Computed values

Formula  Functional  Remark  ZPE correction to the energy of the transition state for passing through, relative to the free gas [eV]
one H2O molecule on free-standing monolayer 1H-MoS2 with a hole of one ring (three Mo and three S columns)  r²SCAN+rVV10  the empty sheet may be in a higher spin state; the gas bonds to the opening on its way, and may stay there; the molecule can also react with the sheet  0.060